First-principles data

Formula  Space group  System  Method  Remark  Change in the work function from the clean surface's [eV]
Cu  Fm-3m  adsorbed atomic Cl on the (111) surface, unreconstructed, with the A step (close-packed, with a square microfacet), on the vicinal (557) surface with terraces 12.4 Å wide, one Cl per 7.6 Å of step, with Cl at the step, bonded to 2 Cu of the step's edge  DFT-PBEsol  converged only to about 0.04 eV  0.35
elemental ruthenium  P6<sub>3</sub>/mmc  aluminum as a solute on the (0001) face, one Al adatom for each 8.1 Å of step, occupying an hcp hollow on the terrace, with the square-microfaceted close-packed A step, on a non-reconstructed (01-19) vicinal face whose terraces average 10.5 Å across and are bounded alternately by A and B steps  DFT-PBEsol  converged only to about 0.04 eV  -0.22